r²SCAN predicts that SrPd4In6 (I-42m) has a mean net atomic charge of Sr from Bader analysis of 1.37 e, a mean net atomic charge of Pd from Bader analysis of -0.84 e and a mean net atomic charge of In from Bader analysis of 0.33 e.